Simulation summary

PBEsol+SOC run on cubic Ir7Os (space group Fm-3m) finished: density of states within about 0.2 eV of the Fermi level = 0.890 states/eV per atom
r2SCAN run on Ti4BN3 (space group Pm-3m), on the lattice of Hf4BN3 finished: density of states within about 0.2 eV of the Fermi level = 0.444 states/eV per atom
PBEsol run on ZrAgZn4 (space group F-43m) finished: density of states within about 0.2 eV of the Fermi level = 0.669 states/eV per atom, elastic constant C11 = 109.3 GPa, elastic constant C12 = 111.4 GPa, elastic constant C44 = 46.69 GPa
r2SCAN run on PdTeSe (space group Pmn21) finished: density of states within about 0.2 eV of the Fermi level = 0.484 states/eV per atom, Drude plasma energy (mean over directions) = 3.672 eV, resistivity times mean free path, ρλ (mean over directions) = 19.40 10⁻¹⁶ Ω m²
LDA run on rhombohedral Sb2Sc3 (space group R-3m) finished: density of states within about 0.2 eV of the Fermi level = 1.032 states/eV per atom
HSE06 run on Hf3Al2B4 (space group R32), +1.6% uniaxial strain along [1-100] finished: density of states within about 0.2 eV of the Fermi level = 0.111 states/eV per atom, energy relative to the unstrained cell = 3.006 meV/atom, uniaxial stress, positive in tension = 4.898 GPa
LDA run on LaAu4Pd (space group F-43m) finished: density of states within about 0.2 eV of the Fermi level = 0.511 states/eV per atom
r2SCAN run on tetragonal RhVZr2 (space group P4/mmm), using the Ta2VRh cell parameters finished: density of states within about 0.2 eV of the Fermi level = 1.002 states/eV per atom, mean Fermi velocity = 3.596 10⁵ m/s
r2SCAN run on BaScZn (space group P4/mmm) finished: density of states within about 0.2 eV of the Fermi level = 1.343 states/eV per atom, Drude plasma energy (mean over directions) = 3.654 eV, Drude plasma energy (in the basal plane) = 3.796 eV, Drude plasma energy (along c) = 3.350 eV, resistivity times mean free path, ρλ (mean over directions) = 12.78 10⁻¹⁶ Ω m², resistivity times mean free path, ρλ (in the basal plane) = 11.58 10⁻¹⁶ Ω m²
BEEF-vdW run on Sr2Ni2Si5Ge (space group Amm2) finished: density of states within about 0.2 eV of the Fermi level = 0.332 states/eV per atom
r²SCAN+SOC run on monoclinic TaTiW2 (space group Pm) finished: density of states within about 0.2 eV of the Fermi level = 0.976 states/eV per atom, mean Fermi velocity = 3.942 10⁵ m/s
optB88-vdW run on orthorhombic Ag5Pd (space group Cmmm), +2.4% biaxial strain parallel to (100) finished: density of states within about 0.2 eV of the Fermi level = 0.272 states/eV per atom